First-principles data

[ωB97M-V/SMD//B3LYP-D4 with no outer waters and a literature proton hydration energy] aqueous half-reaction [Ni(H2O)6]³⁺ + e⁻ ⇌ [Ni(H2O)6]²⁺ (remark: this method missed its lab check; the method's mean absolute error on like measurements is 0.49 V): standard electrode potential vs SHE = 3.98 V